We ran HSE06 ΔSCF on r²SCAN+rVV10 geometries on a B atom (in BCl2; bonded to 2 Cl, and to O of the surface) of reacted BCl3 (split into BCl2 (on O) and Cl (on Al)) on F/a-Al2O3 at 7.2 F atoms nm⁻² (coverage 0.90 per nm²) (remark: its lab check passed, but had no case like this; one small patch, and a learned potential made the glass; the surface is metastable, as it has a lower form; other products may be lower) and found that its boron 1s ionisation energy referred to the adsorbate-free surface's vacuum level after calibration against a single measured line is 199.25 eV.